DFT results

At the GFN1-xTB (tight binding) level, CTi₂ (P-3m1, #164) shows an average volume per atom of 13 Å^3/atom.
According to r2SCAN+rVV10, CuMn₂InTe₄ (I-42m, #121) (remark: doubtful: it includes the strain energy of another functional's geometry) has a formation energy from the elements of -0.4 eV/atom.